{"formula": "orthorhombic Li2SrMg10", "sg": "Fmmm, No. 69", "case": "(011) facet", "xc": "r²SCAN", "surface formation energy [J m-2]": 0.73}